Simulation summary

| formula | symmetry | system | theory | remark | mean NN distance [Å] | film thickness (nucleus to nucleus) [Å] | minimum interatomic distance [Å] |
|---|---|---|---|---|---|---|---|
| palladium arsenide Pd₄As | #114 | (101) surface, 7.6 Å slab | r²SCAN | - | 2.395 | 7.752 | 2.317 |
| Ti-Fe compound Ti₂Fe | #139 | (100) surface, 8.9 Å slab | r²SCAN | doubtful | 2.538 | 7.648 | 2.479 |
| lanthanum indium oxide La₄In₂O | #139 | (100) surface, 12.2 Å slab | r²SCAN | - | 2.854 | 10.35 | 2.446 |
| zirconium sulfide Zr₃S | #82 | (110) surface, 15.2 Å slab | r²SCAN | - | 2.681 | 13.52 | 2.606 |